Simulation summary

crystal & case & functional & remark & result \\
\hline
alpha-aluminum oxide & H-Zr pair (H$_{\mathrm{i}}$–Zr$_{\mathrm{Al}}$), charge -2, spin 1, about C3 symmetry, nucleus: Al with 6 O at 1.84 to 1.98 Å, 4.77 Å from the atom with the most spin, mean of 3 alike & HSE & the sign means little, as η is near 1 & quadrupole coupling eQVzz/h of ²⁷Al 2.33 MHz; field-gradient asymmetry η 0.93 \\
aluminum nitride & vacancy-B pair (VAl–BAl), charge -1, spin 1, about C1 symmetry, nucleus: Al with 4 N at 1.87 to 1.95 Å, 1.95 Å from the atom with the most spin & DD-PBE0 on HSE06 geometries & the sign means little, as η is near 1 & quadrupole coupling eQVzz/h of ²⁷Al 5.92 MHz \\